{"formula": "ordered GaSe₀.₇₅S₀.₂₅", "sg": "P3m1", "xc": "HSEsol", "calculated energy gap [eV]": 1.68}
{"formula": "PbTiCSn", "sg": "Pmm2", "xc": "r2SCAN meta-GGA", "remark": "doubtful", "average Fermi velocity [10⁵ m/s]": 4.281}
{"formula": "AuInSbCl", "sg": "R3m", "case": "at 1.5 GPa", "xc": "GGA-PBE", "cell parameter a [Å]": 4.237, "lattice parameter c [Å]": 20.85, "mass density [g/cm3]": 7.207, "⟨dNN⟩ [Å]": 2.806, "mean distance between the indium site and the 9 closest atoms [Å]": 3.336}
{"formula": "Hf3Nb3C2N4", "sg": "C2/m", "case": "C2/m order with 50% unlike pairs", "xc": "optB88-vdW", "cell volume per atom [Å³/atom]": 11.5}
{"formula": "Sr2HfTiO6", "sg": "P4/mmm", "case": "at 12 GPa", "xc": "GGA-PBEsol", "cell parameter a [Å]": 5.531, "lattice parameter c [Å]": 3.940, "mass density [g/cm3]": 6.855, "⟨dNN⟩ [Å]": 2.095}
{"formula": "ordered In₀.₂₅Al₀.₇₅P₀.₅As₀.₅", "sg": "Pmm2", "xc": "GGA-PBEsol", "cell volume per atom [Å³/atom]": 22.8}
{"formula": "zirconium titanium vanadium silicide Zr₂TiVSi₄", "sg": "Pmm2", "case": "at 12 gigapascals", "xc": "GGA-PBEsol", "cell volume per atom [Å³/atom]": 14.7}
{"formula": "YInTe2Cl2", "case": "sheet, +4.8% biaxial strain in its plane", "xc": "revPBE", "hole effective mass (harmonic mean over directions) [m_0]": 0.931}